DFT results

Q: What does DFT (r2SCAN) give for La2GeS in I4_1/amd, tetragonal?
A: The volume per atom is 28.4 Å³/atom.